Within r2SCAN+rVV10, Fm-3m SrO(100) on P63mc GaN(10-10) is found to have a W_sep of 1.04 J/m², a minimum interfacial distance of 1.97 Å and an interface dipole potential of -2.81 eV.
tetragonal MgF2(100) on top of cubic GaAs(100) was studied in r2SCAN+rVV10, where its W_sep equals 0.206 J/m², its minimum interfacial distance equals 2.33 Å and its interface dipole potential equals -0.00658 eV.